Simulation summary

We ran ωB97M-V//r²SCAN+rVV10 on the reaction [C2H3O2]* + Ru(EtCp)(NC4H4) → EtCp* + [C2H3O2]Ru(NC4H4) (Ru(EtCp)(NC4H4) = (ethylcyclopentadienyl)(pyrrolyl)ruthenium) at a full inhibitor layer of acetic acid (bound by AcOH + OH* → C2H3O2* + H2O; 3.4 per nm²), less one molecule per cell, on a-SiO2 slab with 4.1 surface OH per nm² (1.45 nm² supercell) (remark: not checked against measurements; one patch of a glass that a learned potential made; the slab has a lower form) and found that its reaction energy (from the separated reactants to the adsorbed products) is 1.52 eV and its reaction energy (from the separated reactants to the separated products) is 3.02 eV.
We ran r²SCAN-D4//ωB97X-D3(BJ) on electron-impact ion-pair formation from gas-phase CoF2(OH) giving CoF(OH)⁺ and F⁻ (remark: not checked against measurements) and found that its thermochemical threshold energy at 0 K is 10.05 eV.
When the reaction OH(surface) + 1/2 Br2(g) → Br(surface) + 1/2 O2(g) + 1/2 H2(g) on hydroxylated monoclinic HfO2(001) surface bearing 7.6 bridging OH/nm², after 5.7 OH/nm² were substituted by Br (1.05 nm² surface cell) is calculated with r²SCAN+rVV10 (remark: not checked against measurements), the mean reaction energy (from zero up to this coverage) is 2.04 eV.
When the reaction Ir(MeCp)(chd)* → Ir(cyclo[C(CH2)CHCHCHCH])(chd)* + H* on Ir(111) precovered with 1.2 (MeCp) per nm² (1.61 nm² cell, chd: 1,3-cyclohexadiene) is calculated with harmonic transition-state theory on rev-vdW-DF2 (remark: this method missed its lab check on clean surfaces' barriers; may be too fast, as any rise to the separated fragments isn't counted), the log10 of the forward rate constant in s⁻¹ (200 °C) is 6.1, the log10 of the forward rate constant in s⁻¹ (300 °C) is 7.2 and the log10 of the forward rate constant in s⁻¹ (400 °C) is 8.0.
When gaseous Si(CF3) (name: (trifluoromethyl)silicon) is calculated with ωB97M-V//ωB97X-D3(BJ) (remark: not checked against measurements), the vertical ionization energy is 8.26 eV, the adiabatic ionization energy (the cation is rearranged) is 6.37 eV, the vertical electron affinity is 1.58 eV and the anion vertical detachment energy is 1.85 eV.
We ran r²SCAN ΔSCF on r²SCAN+rVV10 geometries on a surface Mo atom (bonded to 10 Mo, and to N of the adsorbate; 0.2 Å above the adsorbate-free surface's top heavy atom; one of 4 alike) beside the adsorbed product of the step Ta(NMe2)5 → Ta(NMe2)4* + NMe2* on bare Mo(110) (coverage 0.89 per nm²) (remark: its lab check passed, but had no case like this; the product may have lower forms) and found that its core-level Mo 3d5/2 binding energy (from the Fermi level, calibrated to one measured line) is 227.82 eV, its core-level Mo 3d5/2 binding-energy shift (relative to the substrate's own line) is -0.08 eV, its initial-state part of the Mo 3d5/2 shift (relative to the substrate's own line) is 0.00 eV and its final-state (screening) part of the Mo 3d5/2 shift (relative to the substrate's own line) is -0.08 eV.
We ran RPBE on the rock-salt ZrN Σ17 (410)[001] symmetric tilt grain boundary (remark: not checked against measurements) and found that its work of separation is 1.17 J/m².
When individual Fe atom on a free-standing 1H-MoTe2 monolayer in which O occupies one Te site of the upper Te plane (adsorption site on approach from below) is calculated with r²SCAN+rVV10, the Bader charge of Fe is 0.45 e, the Hirshfeld moment of Fe is 2.89 μB, the net spin moment is 4 μB, the shortest Fe-Te distance is 2.48 Å and the shortest Fe-Mo distance is 2.71 Å.
When the gas-phase dissociation Mg(OEt) → Mg + OEt is calculated with ωB97M-V//ωB97X-D3(BJ) (remark: not checked against measurements; unsure, as CCSD(T) disagrees; a structure keeps a stray imaginary mode), the bond dissociation energy at 0 K is 2.20 eV.
We ran B2GP-PLYP-D3(BJ)//ωB97X-D3(BJ) on gaseous GaOBr (name: bromooxogallium) (remark: not checked against measurements) and found that its vertical ionization energy is 10.28 eV, its adiabatic ionization energy is 10.03 eV, its vertical electron affinity is 0.81 eV, its adiabatic electron affinity is 1.72 eV and its anion vertical detachment energy is 2.78 eV.
We ran transition-state theory on ωB97M(2)//PBE0-D3(BJ) on the gas-phase reaction SiHCl3 + NH3 → SiCl3(NH2) + H2 (remark: not checked against measurements; the barrier from the reactants' complex may be much higher) and found that its log10 of the rate per molecule in s⁻¹ under 100 Pa of the co-reactant (200 °C) is -15.3, its log10 of the rate per molecule in s⁻¹ under 100 Pa of the co-reactant (300 °C) is -12.2 and its log10 of the rate per molecule in s⁻¹ under 100 Pa of the co-reactant (400 °C) is -9.9.
When the gas-phase dissociative ionization e⁻ + Ir(hfac)(C2H4)2 → Ir(C2H4)2⁺ + hfac + 2 e⁻ (hfac: hexafluoroacetylacetonato) is calculated with PBE0-D3(BJ)//ωB97X-D3(BJ) (remark: not checked against measurements; a ground state's spin is unsure), the thermochemical threshold energy at 0 K is 11.49 eV.
We ran r²SCAN-D4/SMD//B3LYP-D4 on the aqueous-phase reaction between Si(OH)(NH2)2(OSiH3) and H2O forming Si(OH)2(NH2)2 and SiH3(OH) (1 molar in pure water, molecules treated as undissociated, explicit solvent omitted) (remark: checked against only a few measurements) and found that its Gibbs energy of reaction at 25 °C is 6.1 kJ/mol.
We ran r2SCAN meta-GGA on an O atom (bonded to 1 In and 2 Ga; 3.51 Å from the defect) at interstitial H (charge -1; as a hydroxyl; nearest metals Ga at 2.4 Å, Zn at 2.5 Å, Ga at 3.1 Å, Ga at 3.6 Å and Zn at 3.6 Å) in a-InGaZnO4 (low density, 5.24 g/cc) (remark: such values missed their lab check; a learned potential made the glass; it may ionize in a larger cell; metals trap two of the electrons, and in HSE06 such forms are almost never as stable as charge +1; includes a lasting rearrangement of the glass) and found that its quadrupole coupling C_Q of ¹⁷O is 4.68 MHz and its field-gradient asymmetry η is 0.38.
When a vacant O site with 2 N occupying 2 adjacent O sites, near the amorphous HfO2/amorphous InGaZn4O7 interface (z = 0.2 Å into amorphous HfO2, with z = 0 at interface 1) is calculated with HISS (remark: one site in one model; the defect moves or rebonds away from this site; a lower structure may be missing; not checked against measurements), the passivation reaction energy (negative if exothermic) exchanging atoms with N2 molecules and O2 molecules (Fermi level at mid-gap of amorphous InGaZn4O7) is 5.56 eV.
When H absorbed interstitially just under the (111) surface of Cu (weakest-bound H at 15.8 atoms/nm² (8/cell), most stable subsurface site at depth ≤ 2.15 Å, others still adsorbed) is calculated with r²SCAN+rVV10 on rescaled rev-vdW-DF2 geometries (remark: the same calculation in rev-vdW-DF2 missed its lab check on pure metals; metastable, as a structure with another adatom moved lies lower), the energy relative to H on the surface is 0.40 eV.
We ran HSE06 (partly with r²SCAN force constants) + T-matrix and Boltzmann transport on a substitutional tellurium dopant in diamond cubic Si (Fd-3m) (q = +1, 1 unpaired spin, defect density 1e20 cm⁻³, without phonon-carrier scattering) (remark: the same calculation in r2SCAN missed its lab check on dopants that give free carriers; leaves out scattering by the defect's spin or reorientation; from a small supercell, whose images affect the defect strongly) and found that its mean phonon-defect scattering rate from the mass change alone (1 THz) is 0.39 ns⁻¹, its mean phonon-defect scattering rate from the mass change alone (1.5 THz) is 2.8 ns⁻¹, its mean phonon-defect scattering rate from the mass change alone (2 THz) is 16 ns⁻¹, its mean phonon-defect scattering rate from the mass change alone (3 THz) is 330 ns⁻¹, its mean phonon-defect scattering rate from the mass change alone (4 THz) is 87 ns⁻¹ and its mean phonon-defect scattering rate from the mass change alone (6 THz) is 63 ns⁻¹.
We ran HSE06 hybrid DFT on tantalum in an interstitial position in β-Si3N4 (charge +1, spin 1, about S6 symmetry, nucleus: N with 3 Si at 1.73 to 1.74 Å, 3.29 Å from the atom with the most spin, mean of 6 alike) and found that its principal ¹⁴N hyperfine value (smallest in size) is 1.43 MHz, its principal ¹⁴N hyperfine value (middle in size) is 1.44 MHz, its principal ¹⁴N hyperfine value (largest in size) is 2.85 MHz and its core-polarization part of the isotropic ¹⁴N hyperfine coupling is -0.30 MHz.
When the CF2 adsorption complex on clean W(110) (intact molecule, surface coverage 0.88 nm^-2) is calculated with r²SCAN+rVV10 (remark: at best metastable, as a reacted form is lower in r2SCAN+rVV10), the net Bader charge on the adsorbate is -0.93 e and the work function change on adsorption is -0.02 eV.
When the asymmetric 61.9° grain boundary (1 -5 5)/(-7 -1 1) (Σ17) in L12 Al3Sc is calculated with r2SCAN meta-GGA (remark: may depend on the cell's size), the excess volume per area is 0.32 Å, the shortest Al-Al distance is 2.66 Å, the shortest Al-Sc distance is 2.73 Å and the shortest Sc-Sc distance is 3.65 Å.
We ran ωB97X-D3(BJ) on gaseous C2F4⁺ (doublet, cation of: tetrafluoroethylene) and found that its Hirshfeld charge on each F atom is 0.09 e, its Hirshfeld charge on each C atom is 0.31 e, its Hirshfeld spin population on each F atom is 0.09 and its Hirshfeld spin population on each C atom is 0.31.
When an intermediate minimum on the potential energy surface for the gas-phase ligand exchange SiF4 + Al(CH3)2Cl → SiClF3 + Al(CH3)2F (singlet, both breaking and forming bonds present) is calculated with ωB97X-D3(BJ), the Si-F distance (bond that the reaction breaks) is 1.90 Å, the Si-F Mayer bond order (bond that the reaction breaks) is 0.55, the Al-Cl distance (bond that the reaction breaks) is 2.38 Å, the Al-Cl Mayer bond order (bond that the reaction breaks) is 0.49, the Si-Cl distance (bond that the reaction forms) is 2.16 Å and the Si-Cl Mayer bond order (bond that the reaction forms) is 0.87.
When Ru(EtCp)2 adsorbed on bare rutile SnO2(110) (coverage 0.78 per nm², intact) is calculated with HSE06-D3//r²SCAN+rVV10 (remark: not checked against measurements; depends on the slab's thickness), the adsorption energy (negative if bound) is -1.79 eV.
When the etch step *NbF4 + *F → NbF5(g) (the Nb is an adatom, and takes F from the terrace) on Nb(110) with a terrace F density of 0.8 per nm² (1.23 nm² surface cell) is calculated with r²SCAN+rVV10 (remark: other bonds change too), the Bader charge of the reacting F atom at the transition state is -0.78 e.
We ran r²SCAN on r²SCAN+rVV10 geometries on an M-phase (P21/c) Hf0.5Zr0.5O2 (001) film with 6 layers of metal ions and vacuum on both sides (alternating planes of hafnium and zirconium, uptake of 4 H2O per 27 Å² cell on each face) (remark: the same calculation in r2SCAN+rVV10 missed its lab check) and found that its surface energy (mean of both faces, relative to the crystal and free H2O at 0 K) is -0.89 J/m² and its energy change from the bare film (per H2O taken up, negative if favorable) is -1.064 eV.
We ran ωB97M-V//ωB97X-D3(BJ) on the gas-phase dissociation Mg(OH)(OtBu) → Mg(OtBu) + OH (remark: not checked against measurements) and found that its bond dissociation energy at 0 K is 4.68 eV.
We ran r²SCAN+rVV10 on perovskite-phase SrTiO3 with 2 tantalum substituted for titanium and 1 strontium vacancy for every 8 formula units (stress-free P2 structure, lowest-energy arrangement identified) (remark: not checked against measurements) and found that its effective coordination number of Ta is 6, its largest displacement of Ta from its ideal site is 0.06 Å, its mean bond length of Ti is 1.948 Å, its shortest bond of Ti is 1.835 Å, its effective coordination number of Ti is 5.8 and its largest displacement of Ti from its ideal site is 0.16 Å.
We ran ωB97X-D3(BJ) on the reactant complex of the gas-phase ligand exchange Rh(C2H4)2Cp + Al(CH3)3 → Rh(C2H4)2(CH3) + Al(CH3)2Cp (multiplicity = 1) and found that its entropy at 298 K and 1 bar relative to the separated reactants is -206.9 J/(mol K), its Rh-Al distance (additional bond between the two reactants) is 2.88 Å, its Rh-Al Mayer bond order (additional bond between the two reactants) is 0.14 and its total Hirshfeld charge on the first reactant's atoms is 0.33 e.
When the aqueous cleavage of the Si-H bond of Si(SiH3)(PH2)(OH)-H (a cluster model of silicon with phosphorus) by HF (associative attack at 1 molar etchant, with 3 more water molecules included explicitly) is calculated with DLPNO-CCSD(T)/CBS//B3LYP-D4 plus ωB97M-V/SMD solvation (remark: this method missed its lab check; in ωB97M-V/SMD it lies below a neighboring minimum, so is no barrier from that side), the Gibbs energy of the first transition state relative to the separated reactants (Si-F forms and 2 H transfers, 25 °C) is 66.3 kJ/mol.
When cyclo[C(CH2CH3)CH2CH2CH2CH]* → cyclo[C(CH2CH3)CH2CH2CHCH]* + H* on Al/Co-terminated CoAl(110) is calculated with RPBE//rev-vdW-DF2 (remark: not checked against measurements), the reaction energy (each species adsorbed separately) is -0.26 eV.
When the gas-phase dissociative electron attachment e⁻ + CF3CH2CH3 → CF3CH2CH2⁻ + H (parent molecule: 1,1,1-trifluoropropane) is calculated with PBE0-D3(BJ)//ωB97X-D3(BJ) (remark: not checked against measurements), the thermochemical threshold energy at 0 K is 3.78 eV.
We ran rev-vdW-DF2 on the conversion of adsorbed Al(C2H5)3I and adsorbed TaI4 into adsorbed Al(C2H5)2I and adsorbed Ta(C2H5)I4 on Al-terminated Al3Ta(110) (remark: this method missed its lab check) and found that its activation barrier from the separately adsorbed reactants is 1.50 eV.